| crystal | symmetry | case | functional | density of states N(E) averaged over approximately E$_F$ ± 0.4 eV [states/eV per atom] |
|---|---|---|---|---|
| Mg$_7$YZn$_5$ | Cm | neutral Zn$_{\mathrm{Mg}}$ defect (next to 7 Mg, 1 Y and 6 Zn), 26-atom cell | r²SCAN | 0.302 |
| theta-TaN | - | - | LDA | 0.071 |